InGaZnO4 in a low-density amorphous state at 5.24 g/cm³, In atom (bonded to 5 O; 3.73 Å from the defect) at an O vacancy holding one H (charge +1; as H on metal; the missing O was bonded to 2 Ga and 1 Zn; nearest metals Ga at 1.7 Å, Ga at 1.8 Å, Zn at 3.4 Å, Ga at 3.9 Å and In at 3.9 Å) by r²SCAN (remark: such values missed their lab check, which had only other elements; a learned potential made the glass) => indium-115 quadrupolar coupling C_Q 124 MHz, quadrupolar asymmetry 0.09
interstitial H in amorphous In-Ga oxide (In:Ga = 2:1), 180-atom sample no. 7, Fermi level at the conduction band minimum, against ½H2 by HISS (remark: a learned potential made the glass; not checked against measurements) => E_f at the most stable site (q = +1) -1.34 eV, formation energy at the most stable site in charge state -1 (hydride only at charge -1) 0.11 eV, lowest formation energy over all sites for a hydroxyl next to two trapped electrons at charge -1 0.74 eV